DFT results

Task: estimate the r2SCAN+U result for triclinic MgMo2O2(PO4)2 (space group P1, No. 1).
Answer: electron DOS mass mde 7.8 m₀, conduction band effective density of states Nc at 300 K 5.4e+20 cm⁻³, separation between the lowest conduction band and the next one of the same spin 0.20 eV, effective mass of a hole (m*h) 0.89 m₀, valence band DOS mass 5.0 m₀ and VB effective density of states at 300 K 2.8e+20 cm⁻³

Task: estimate the r2SCAN+rVV10 result for tetragonal Rb2US4 (space group I4/mmm, No. 139).
Answer: electron DOS mass mde 6.2 m₀, conduction band effective density of states Nc at 300 K 3.8e+20 cm⁻³, energy distance from the lowest conduction band to the next 0.00 eV, effective mass of a hole (m*h) 1.2 m₀, valence band DOS mass 1.7 m₀ and VB effective density of states at 300 K 5.7e+19 cm⁻³

Q: What does r2SCAN give for cubic Nd2Pt2O7 (space group Fd-3m, No. 227)?
A: The electron DOS mass mde is 1.7 m₀, the conduction band effective density of states Nc at 300 K is 5.4e+19 cm⁻³, the energy distance from the lowest conduction band to the next is 0.00 eV, the effective mass of a hole (m*h) is 1.8 m₀, the valence band DOS mass is 5.9 m₀ and the VB effective density of states at 300 K is 3.6e+20 cm⁻³.

Q: What does r2SCAN give for rhombohedral KSr3BiO6 (space group R-3c, No. 167)?
A: The electron DOS mass mde is 0.48 m₀, the conduction band effective density of states Nc at 300 K is 8.3e+18 cm⁻³, the energy distance from the lowest conduction band to the next is 0.84 eV, the effective mass of a hole (m*h) is 4.4 m₀, the valence band DOS mass is 7.5 m₀ and the VB effective density of states at 300 K is 5.2e+20 cm⁻³.